Within PBEsol on HSE06 geometries, Ba on Hf's site next to W on Hf's site in monoclinic HfO2 [P21/c] (charge +1, spin 1/2, about C1 symmetry, nucleus: Hf with 8 O at 2.02 to 2.88 Å, 2.17 Å from the atom with the most spin) (remark: a lower, rearranged state exists; the isotropic part lacks core polarization) is found to have a ¹⁷⁷Hf isotropic hyperfine parameter a_iso of -8.68 MHz and an axial part (A∥ − A_iso)/2 of the ¹⁷⁷Hf hyperfine tensor of -0.45 MHz.